r2SCAN run on MgNi4B in P6/mmm finished: real dielectric function ε1(633 nm) = -7.8, imaginary part of the dielectric function at 633 nm = 19
r2SCAN run on Mg14CuBi in P-6m2 finished: real dielectric function ε1(633 nm) = -31, imaginary part of the dielectric function at 633 nm = 18
r2SCAN run on YCu3Zn2 in Cmmm finished: real dielectric function ε1(633 nm) = -14, imaginary part of the dielectric function at 633 nm = 7.8
r2SCAN run on MgNiGa6 in R-3m finished: real dielectric function ε1(633 nm) = -9.4, imaginary part of the dielectric function at 633 nm = 28
r2SCAN run on Cu₂Pt₈Sn in C2/m, #12 finished: real dielectric function ε1(633 nm) = -14, imaginary part of the dielectric function at 633 nm = 26
r2SCAN run on Ni₂TcU in P4/mmm, #123 finished: real dielectric function ε1(633 nm) = 12, imaginary part of the dielectric function at 633 nm = 31
r2SCAN run on CoNiP in P4/nmm, #129 finished: real dielectric function ε1(633 nm) = 0.26, imaginary part of the dielectric function at 633 nm = 21
r2SCAN run on Co2Sc3B2N3 in I4/mmm finished: real dielectric function ε1(633 nm) = 6.7, imaginary part of the dielectric function at 633 nm = 9.7
r2SCAN run on AsGaN₂Ti₄ in P6̄m2, #187 finished: real dielectric function ε1(633 nm) = 5.1, imaginary part of the dielectric function at 633 nm = 23
r2SCAN run on LaRuAl3 in P63/mmc finished: real dielectric function ε1(633 nm) = 6.1, imaginary part of the dielectric function at 633 nm = 18
r2SCAN run on CuZn3 in Cmcm finished: real dielectric function ε1(633 nm) = 4.8, imaginary part of the dielectric function at 633 nm = 15
r2SCAN run on CaAuInAl in C2/m finished: real dielectric function ε1(633 nm) = 0.22, imaginary part of the dielectric function at 633 nm = 23